Calculated properties

crystal; symmetry; method; remark; highest Γ-point phonon frequency [cm^-1]
IrNi5; Amm2; DFT-PBEsol; without LO-TO splitting; 284
tetragonal F5KRb4; I4/m; DFT-PBEsol; without LO-TO splitting; 204
tetragonal Ir2VZn; P4/mmm; PET-OMAD-S (machine-learned potential); without LO-TO splitting; 284
hexagonal CuSnZr; P-6m2; DFT-PBEsol; without LO-TO splitting; 224
tetragonal Ag5Cu; P4/mmm; PET-OMat-S (machine-learned potential); without LO-TO splitting; 179
orthorhombic OTi2Zn; Cmcm; MACE-MPA-0 (machine-learned potential); without LO-TO splitting; 368
monoclinic Fe3Mn2Ni2; C2/m; PET-OMat-S (machine-learned potential); "not the ground state; without LO-TO splitting"; 265
tetragonal CrGe3Ti4; I4/mcm; DFT-PBEsol; without LO-TO splitting; 346
Y2Pd2Al; P4/mbm; SevenNet-0 (machine-learned potential); without LO-TO splitting; 186
tetragonal NbNiSi2; P4/nmm; MACE-MPA-0 (machine-learned potential); without LO-TO splitting; 361
LaTiAlGe2; I-4m2; PET-OMat-S (machine-learned potential); without LO-TO splitting; 289
monoclinic NbPtS8Sn2; P2/m; rVV10; without LO-TO splitting; 318